First-principles data

Within r2SCAN with HSE06 band edges, Li on Ca's site in CaGe2O5 (Pbam) (remark: further charges may be stable) is found to have an unpaired-electron count n_unp at a net charge of 0 of 1 and an unpaired-electron count n_unp at a net charge of -1 of 0.00.
Within r2SCAN with HSE06 band edges, scheelite-type lanthanum arsenate is found to have a Fermi-level limit for hole doping measured upward from the top of the valence band of 1.53 eV and an n-type doping limit below the CBM of 1.55 eV.
Within r²SCAN, the (10-11) surface of CsK2 (P63/mmc) (ending in half a plane of K over 2 K) is found to have a WF of 2.16 eV.
Within r²SCAN, a (0001)-oriented surface of BaGa₂O₄ (barium gallate) (#182) (Ga-terminated, with 3 O beneath and, on the other side, BaO-terminated, with Ga beneath) is found to have an averaged surface energy E_surf of 1.00 J/m^2, a position of filled surface states above the valence band edge of 0.84 eV and an average tensile surface stress (τ11 + τ22)/2 of 0.4 N/m.
A (100)-oriented surface of C15 NdPt₂ (terminated by half a layer of Nd, with 2 Pt beneath) was studied in r²SCAN, where its mean tensile surface stress (τ11 + τ22)/2 equals 1.3 N/m.
A neutral Zn monovacancy in Zn₃P₂S₈ (#118) (Wyckoff site 4h, x = 0, y = 0.5, z = 0.02, zinc-rich growth) was studied in r²SCAN, where its ΔM_net equals 0.0 μB.
Within r²SCAN, the (10-11) surface of NaNdS2 (R-3m) (ending in half a plane of Na over S) is found to have a γ_surf of 0.73 J/m^2.
A (101̄)-oriented surface of MoO₂(NO₃)₂ (molybdenyl nitrate) (#14) (terminated by half a layer of O, with N, 2 O, O, Mo, O, half a layer of O and 2 O beneath, from the bulk band edges) was studied in HSE06, where its valence band maximum below the vacuum level equals 9.40 eV.
A (101̄0)-oriented surface of Li₉Al₄Sn₅ (#164) (Li₃AlSn₂-terminated, with Li₃Al₂Sn beneath) was studied in r²SCAN, where its outward displacement of the outermost Al atoms relative to the slab centre equals -0.14 angstrom and its outward displacement of the outermost Sn atoms relative to the slab centre equals 0.05 angstrom.
N on Si's site next to Zn on Si's site in diamond cubic Si (Fd-3m) was studied in HSE06, where its (1-/0) acceptor level above the valence band equals 0.25 eV and its (1-/0) acceptor level below the conduction band equals 0.89 eV.
Within HSE06, a Mo–N defect pair (Mo_W–N_Se) in 2H-tungsten diselenide (#194) is found to have a (1-/0) acceptor level above the valence band of 0.37 eV and a (1-/0) acceptor level below the conduction band of 1.08 eV.
A Zn monovacancy in ZnAlPSe (#160) was studied in r2SCAN with HSE06 band edges (remark: further charges may be stable), where its emission FWHM at 300 K for electron capture in charge state -1 equals 0.39 eV.
Within r²SCAN, interstitial Fe diffusion in rhombohedral lanthanum aluminate (#167) (q = 0) (remark: At the highest saddle the closed shell isn't the lowest electronic state; If the spin changes on the way, to 2 unpaired electrons, the barrier in r2SCAN could be as low as 1.96 eV; If the spin changes on the way, to 2 unpaired electrons, the barrier in HSE06 could be as low as 1.80 eV) is found to have a 3D migration energy barrier Em of 2.56 eV.
A (101̄4)-oriented surface of Zr₅C₄ (#166) (terminated by Zr (out of ZrC), with C (out of ZrC), Zr (out of ZrC), C (out of ZrC) and Zr beneath) was studied in r²SCAN, where its γ_surf equals 2.16 J/m^2.
Within r2SCAN with HSE06 band edges, a La dopant on a Sr site in Ruddlesden–Popper Sr₃Ti₂O₇ (#139) (crystallographic site 4e at (0, 0, 0.18), synthesis conditions most favoring the defect) (remark: Its formation energy is below zero at every Fermi level, so either the crystal takes up this defect in bulk, or a competing phase that would limit it isn't listed) is found to have a ΔHf (EF = E_VBM + Eg/2) of -1.93 eV.
The (100) surface of VRh (Cmmm) (ending in V over V and, on the other side, ending in 2 Rh over V) was studied in r²SCAN, where its averaged surface energy E_surf equals 2.54 J/m^2 and its average tensile surface stress (τ11 + τ22)/2 equals 1.8 N/m.